formation of the TiO⁺/OH⁻ ion pair in electron collisions with free TiO(OH) molecules
functional: ωB97M-V//ωB97X-D3(BJ)
remark: not checked against measurements
minimum energy thermochemically required for the reaction at 0 K: 9.75 eV

electron-impact ion-pair formation from gas-phase SnH(NH$_{2}$) giving Sn(NH$_{2}$)⁺ and H⁻
functional: PBE0-D3(BJ)//ωB97X-D3(BJ)
remark: not checked against measurements
minimum energy thermochemically required for the reaction at 0 K: 8.65 eV